## bare Cu(111), surface Cu atom (bonded to 9 Cu, and to Cl of the adsorbate; level with the adsorbate-free surface's top heavy atom; one of 9 alike) beside reacted BiCl3 (split into Bi (on Cu) and 3 × Cl (on Cu)), coverage 1.14 per nm²
r2SCAN+rVV10 results
remark: other products may be lower
minimum Cu–Cu bond length: 2.47 Å
d_max(Cu–Cu): 2.58 Å
interatomic distance of the Cu-Cl bond (substrate to adsorbate): 2.37 Å